Computed values

Compound; Symmetry; Case; Method; Result
Ge7C; Pmm2, orthorhombic; -; hybrid DFT (HSE06); density of states within about 0.4 eV of the Fermi level 0.037 states/eV per atom
Mg4AuCu; I422, tetragonal; point defect Mn_Cu, sublattice concentration 1/4; DFT (LDA); "density of states within about 0.4 eV of the Fermi level 0.446 states/eV per atom; spin polarisation near the Fermi level -16.47 %; largest spin moment on one atom 3.143 μB"
YCuAl2; C2/m, monoclinic; point defect La_Y (20-fold site), sublattice concentration 1/9; hybrid DFT (HSE06); density of states within about 0.4 eV of the Fermi level 0.427 states/eV per atom
ordered TiTaGe1.5Si2.5; C2, monoclinic; point defect In_Si (next to 4 Ge, 5 Si, 3 Ta and 2 Ti), sublattice concentration 1/10; hybrid DFT (HSE06); density of states within about 0.4 eV of the Fermi level 0.226 states/eV per atom
V3PdN; R-3m; S substituting for N, 1 in 7; mBEEF; density of states within about 0.4 eV of the Fermi level 0.943 states/eV per atom
Ba2S; P4/nmm, tetragonal; neutral point defect N_i, 24 atoms per supercell; N12; density of states within about 0.4 eV of the Fermi level 0.757 states/eV per atom
2H-TaSe2; -; -; DFT (LDA); density of states within about 0.4 eV of the Fermi level 0.663 states/eV per atom
W2Ir5Pt; Amm2; -; DFT (LDA); density of states within about 0.4 eV of the Fermi level 0.673 states/eV per atom
ordered Hf0.2Zr0.8Se1.4Te0.6; P3m1, trigonal; point defect Bi_Zr (site 1 of 4), 25% Bi doping; r2SCAN+D3(BJ); density of states within about 0.4 eV of the Fermi level 0.239 states/eV per atom
Zn5Pb3Si4; P-43m, cubic; -; TM; density of states within about 0.4 eV of the Fermi level 0.355 states/eV per atom
TaPtCuZn; F-43m, cubic; point defect Mn_Pt, sublattice concentration 1/8; r2SCAN+rVV10; density of states within about 0.4 eV of the Fermi level 0.475 states/eV per atom
Nb7Au; P4/mmm, tetragonal; point defect Sc_Nb (site 3 of 3), sublattice concentration 1/28; hybrid DFT (HSE06); density of states within about 0.4 eV of the Fermi level 0.679 states/eV per atom
LaTa4O12; Im-3m; -; hybrid DFT (HSE06); density of states within about 0.4 eV of the Fermi level 0.269 states/eV per atom
Ni2Au2In; C2/c, monoclinic; point defect Hg_Au (next to 2 Au, 2 In and 6 Ni), sublattice concentration 1/12; hybrid DFT (HSE06); density of states within about 0.4 eV of the Fermi level 0.384 states/eV per atom
Au6CuInSn8; P-3m1, trigonal; neutral point defect Au_i, 48 atoms per supercell; r2SCAN+SOC; density of states within about 0.4 eV of the Fermi level 0.341 states/eV per atom
ordered ZrPtGa0.5Al0.5; P-6m2, hexagonal; neutral point defect Vac_Al, 36 atoms per supercell; DFT (r2SCAN); density of states within about 0.4 eV of the Fermi level 0.636 states/eV per atom
WP2; C2/m, monoclinic; vanadium-for-W substitution, 8.33% V doping; DFT (r2SCAN); density of states within about 0.4 eV of the Fermi level 0.322 states/eV per atom
Hf3Fe2Cu; P4/mmm, tetragonal; point defect Ni_Fe, sublattice concentration 1/8; DFT (r2SCAN); "density of states within about 0.4 eV of the Fermi level 0.671 states/eV per atom; spin polarisation near the Fermi level 3.03 %"
Ti2VCN2; I4mm, tetragonal; point defect P_C, sublattice concentration 1/5; r2SCAN+rVV10; density of states within about 0.4 eV of the Fermi level 0.495 states/eV per atom
TaNb12Sb3; Pmmm; Ti substituting for Nb (site 3 of 5), 8.33% Ti; rev-vdW-DF2; density of states within about 0.4 eV of the Fermi level 0.862 states/eV per atom
ScRh6Ga5; C2/m; Ge substituting for Ga (site 3 of 3), 1 in 15; hybrid DFT (HSE06); density of states within about 0.4 eV of the Fermi level 0.294 states/eV per atom
TaSi3C4; Amm2, orthorhombic; neutral point defect Li_i, 32 atoms per supercell; hybrid DFT (HSE06); density of states within about 0.4 eV of the Fermi level 0.194 states/eV per atom
V2ZnN; P63/mmc; neutral V vacancy, 32-atom cell; hybrid DFT (HSE06); density of states within about 0.4 eV of the Fermi level 0.439 states/eV per atom
YB6; Pm-3m, cubic; point defect Na_Y, sublattice concentration 1/8; DFT (PBEsol); density of states within about 0.4 eV of the Fermi level 0.109 states/eV per atom